DFT results

Ruddlesden-Popper phase Ba3Hf2O7, (001)-oriented film under 0% biaxial strain, space group I4/mmm, axes of the ideal Ruddlesden-Popper cell with a ≤ b by GGA-PBEsol (remark: the same calculation in r2SCAN+rVV10 missed its lab check; r2SCAN+rVV10 missed a lab check of how strain shifts anatase's soft mode) → fractional soft-mode contribution to ε_ion along a 0.52, soft-mode fraction of the ionic dielectric tensor component ε_ion,bb 0.52